{"formula": "ScAlRh2", "sg": "Fm-3m", "case": "on the lattice of ScZrRh2", "xc": "rev-vdW-DF2", "remark": "without LO-TO splitting", "highest Γ-point phonon frequency [cm⁻¹]": 228}